DFT results

* Ti2GeSi3 (C2): DFT (PBEsol) lattice parameter a 4.821 Å, b-axis length 8.277 Å, lattice parameter c 4.918 Å, density 4.904 g/cc, average nearest-neighbor distance 2.549 Å, conventional-cell β 119.3 deg
* LiZnP (F-43m), Ga substituting for Zn, 6.25% Ga: DFT (PBEsol) lattice parameter a 5.676 Å, average distance from the impurity site to the 4 nearest atoms 2.494 Å, volume change per atom 0.834 %
* MgZnO2 (R3m), P substituting for O (next to 3 Mg and 1 Zn), under +3% of biaxial strain in the (0001) plane ({111} on the underlying cubic axes), 1 in 14: DFT (PBE) lattice parameter a 3.369 Å, lattice parameter c 16.03 Å, average distance from the impurity site to the 4 nearest atoms 2.395 Å, volume change per atom 2.994 %
* K2ClBr (P4/mmm): DFT (PBE) lattice parameter a 4.636 Å, lattice parameter c 6.556 Å, density 2.281 g/cc, average nearest-neighbor distance 3.278 Å, minimum atomic pair distance r_min 3.278 Å
* BiScO2Te (I4mm), Pb atom occupying a Bi lattice site (PbBi), substituted fraction x = 1/5: DFT (PBE) lattice parameter a 3.855 Å, lattice parameter c 12.80 Å, average distance from the impurity site to the 4 nearest atoms 2.490 Å, volume change per atom 1.919 %
* PbSiGe2 (P3m1): DFT (PBEsol) lattice parameter a 4.170 Å, lattice parameter c 6.921 Å, density 6.062 g/cc, average nearest-neighbor distance 2.492 Å, minimum atomic pair distance r_min 2.413 Å
* ZrHfCN (R3m), O atom occupying a N lattice site (ON), doped with 14.3% oxygen: r2SCAN meta-GGA lattice parameter a 3.260 Å, lattice parameter c 16.02 Å, average distance from the impurity site to the 6 nearest atoms 2.371 Å, volume change per atom 0.056 %
* AlTi4N5 (R-3m), O atom occupying a N lattice site (ON) (site 1 of 3), doped with 6.67% oxygen: DFT (PBE) lattice parameter a 2.982 Å, lattice parameter c 36.74 Å, average distance from the impurity site to the 6 nearest atoms 2.214 Å, volume change per atom 0.346 %